First-principles data

SmCo2In (Pmma, orthorhombic), (1 0 0) facet, terminated by a half-occupied layer of Co, with SmCoIn beneath
functional: r2SCAN
work function: 3.80 eV

Zr2SbP (P63/mmc), (10-10) surface, ending in Sb (out of Zr2Sb) over 2 Zr (out of Zr2Sb) and 2 P
functional: r2SCAN
work function: 4.20 eV

Ta2AlC MAX phase (P6_3/mmc, hexagonal), (10-11) facet, Al-terminated, with Ta beneath
functional: r2SCAN
work function: 4.14 eV

Y3Mg2Ir2PdZn (Amm2, orthorhombic), (0 0 1) facet, terminated by 2 Mg, with Ir2Pd beneath
functional: r2SCAN
work function: 3.57 eV

Pb2Se5 (P1), (100) surface, ending in Se over Pb
functional: r²SCAN+rVV10
work function: 4.66 eV

Cu6Ge (R-3m), (0001) surface, ending in half a plane of Ge over Cu
functional: r2SCAN
work function: 4.77 eV

Mg2NiCu3 (R-3m, rhombohedral), (01-12) facet, terminated by a half-occupied layer of Cu, with Mg beneath
functional: r2SCAN
work function: 4.01 eV

Y5Ga3 (C2/m, monoclinic), (0 1 0) facet, terminated by 2 Y, with Y beneath
functional: r2SCAN
work function: 3.06 eV